| compound | space group | case | functional | remark | thermal resistivity increment ΔW (300 K) [m K/kW] |
|---|---|---|---|---|---|
| beta-Si3N4 | P63/m | Ti on Si's site, neutral, 1e20 defects/cm³, averaged over directions | PBEsol (partly with r2SCAN force constants) + T-matrix and Boltzmann transport | the same calculation in r2SCAN missed its lab check; this method makes the pure crystal's conductivity far too high | 5.2 |